{"formula": "chalcopyrite AgAlS2", "sg": "#122", "xc": "GW (G0W0 from PBEsol)", "calculated energy band gap [eV]": 3.01, "measured": "band gap 3.13 eV (chalcopyrite)"}
{"formula": "orthorhombic BeCu2GeSe4", "sg": "#40", "xc": "hybrid DFT (HSE06)", "calculated energy band gap [eV]": 0.00}